Computed values

orthorhombic WIr₂ (Cmcm) / r2SCAN / ΔH_f -0.27 eV/atom
monoclinic Rb₂ThSnTe₄ (P2/m) / r2SCAN+rVV10 / ΔH_f -1.16 eV/atom